DFT results

1. ZrVIr in Imma, #74: r2SCAN meta-GGA bulk resistivity at room temperature 29.9 μΩ·cm
2. Sr2MoWO6 in P-1, #2: TPSS (remark: doubtful: it includes the strain energy of another functional's geometry) ΔE_mix vs. C2/m SrMoO3 and C2/m SrWO3 -14.70 meV atom⁻¹
3. Be2SnGeAs4 in I-4, #82: r2SCAN meta-GGA mean atomic volume 21.0 Å³/atom
4. ScHf3O2S2 in P3m1: r2SCAN meta-GGA ρ_calc 9.923 g/cc, mean distance to the closest neighbouring atom 2.375 Å, unit cell dimension a 3.198 Å, unit cell dimension c 12.78 Å, ⟨d⟩ from the O site to its 6 NNs 2.327 Å